Computed values

- La₂(CN₂)₃ (space group R3̄c, #167): DFT (r2SCAN) ΔH_f -0.9 eV per atom; vs measured: La2(CN2)3 (phase not stated): formation enthalpy -229 kcal/mol (298 K)
- LuMgF₅ (space group P2₁2₁2₁, #19): DFT (r2SCAN) ΔH_f -4.1 eV per atom
- NaCaTa₂O₆ (space group Cmmm, #65): r2SCAN+rVV10 ΔH_f -3.1 eV per atom
- CaCu5-type SrCu5 (space group P6/mmm): DFT (r2SCAN) ΔH_f 0.0 eV per atom